DFT results

crystal & symmetry & case & theory & remark & result \\
\hline
VCrPd$_{14}$ & P4/mmm, No. 123 & neutral vanadium-on-palladium antisite defect (site 3 of 5), supercell size: 32 atoms & DFT-PBEsol & doubtful & average outward displacement of the defect's nearest neighbors -0.045 Å; maximum change in position of a host atom 0.070 Å \\
MgTe$_{2}$ & Pnnm, No. 58 & (010) slab, 14.1 Å thin film & DFT-HSE06 & - & average nearest-neighbor distance 2.793 Å; slab thickness between the outermost nuclei 12.46 Å; shortest interatomic distance 2.738 Å \\